Calculated properties

Calculations on tetragonal Pt2CoRu5Al8 (space group I4/mmm) with DFT-PBEsol yield a calculated VBM–CBM gap of 0.00 eV. With DFT-PBEsol, we obtain for tetragonal ordered WFe3Si0.5Ge1.5 (space group I4mm) ((001)-plane biaxial strain: +1.2%) a calculated VBM–CBM gap of 0.00 eV. Calculations on MoCu (space group R-3m) with DFT-HSE06 yield a calculated VBM–CBM gap of 0.00 eV. Calculations on IF5 (space group Cmc21) (at 3 GPa) with CAM-B3LYP yield a calculated VBM–CBM gap of 9.27 eV. Calculations on tetragonal ordered Ga0.5Al0.5Se (space group I4/mcm) ((001)-plane biaxial strain: +0.5%) with vdW-DF-C09 yield a calculated VBM–CBM gap of 0.22 eV. Calculations on In8P7As (space group Fmm2) with DFT-r2SCAN yield a calculated VBM–CBM gap of 0.91 eV. With SOGGA, we obtain for monoclinic Cs2Li4Ac2BiSb3 (space group Cm) a calculated VBM–CBM gap of 0.69 eV. Calculations on trigonal Ga3Al3As2Sb4 (space group P3m1) (-2.4% (10-10) biaxial strain, out-of-plane dimension fixed) with DFT-PBEsol yield a calculated VBM–CBM gap of 0.00 eV. With DFT-PBEsol, we obtain for MgCd2Cu2O5 (space group Cm) (remark: not the ground state) a calculated VBM–CBM gap of 0.00 eV. Calculations on cubic C4H12Br4FeP (space group F-43m) ((001)-plane biaxial strain: +1%) with r2SCAN+D3(BJ) yield a calculated VBM–CBM gap of 1.87 eV. With DFT-HSE06, we obtain for rhombohedral In2Ti2Al3Sb7 (space group R3m) a calculated VBM–CBM gap of 0.00 eV. With DFT-HSE06, we obtain for trigonal Mo3VSe3Te5 (space group P3m1) (under 6 GPa) a calculated VBM–CBM gap of 0.00 eV.